Simulation summary

DFT-r2SCAN predicts that the (110) facet of monoclinic W4Mo3 in C2/m, monoclinic (8.6 Å thick film) has an electronic DOS in a window of about ±0.2 eV centered on the Fermi energy of 0.814 states/eV per atom.

BEEF-vdW gives the (100) facet of tetragonal Ta2NbGa2 in P4/mbm, tetragonal (3.4 Å thick film) an electronic DOS in a window of about ±0.2 eV centered on the Fermi energy of 0.981 states/eV per atom.